Calculated properties

With r2SCAN meta-GGA, we obtain for orthorhombic Ba$_2$SrTi$_3$O$_9$ (Pmm2, no. 25) (remark: doubtful) a hole mass (harmonic mean over directions) of 1.233 m_e.

With vdW-DF-C09, we obtain for rhombohedral ordered Sc$_{0.6}$In$_{0.4}$N (R$\bar{3}$m, no. 166) (uniaxially strained by +2% along [0001]) a hole mass (harmonic mean over directions) of 0.418 m_e.

Calculations on rhombohedral CdInScO$_4$ (R3m, no. 160) with DFT (PBEsol) (remark: doubtful) yield a hole mass (harmonic mean over directions) of 2.120 m_e.

With r2SCAN+D3(BJ), we obtain for tetragonal RbMg$_2$AsSe (I$\bar{4}$m2, no. 119) (remark: doubtful) a hole mass (harmonic mean over directions) of 0.949 m_e.